C [Fd-3m], substitutional vanadium impurity, defect charge +1, V relaxes away from the ideal site / DFT-HSE06 (remark: from a small supercell, whose images affect the defect strongly) / interatomic distance from V to each of its 3 nearest C among the neighbours of V and of its original site: 1.74 Å / k<sub>stretch</sub>(V–C) for the 3 nearest C neighbouring V or its starting site: 34.0 eV/Å² / V–C distance (4th nearest C among the neighbors of V and of its original site): 2.06 Å / radial force constant for the 4th shortest V–C contact (counting C atoms neighbouring V or its unrelaxed site): 9.7 eV/Å²